## rhombohedral Mn$_{2}$ZnC(11$\bar{2}$0) surface (R3m), 7.0 Å thick
PBEsol results
surface energy per unit area: 2.3 J/m^2

## CoNiCu2 (R3m), (11-20) surface, 5.0 Å film
r²SCAN results
surface energy per unit area: 2.2 J/m^2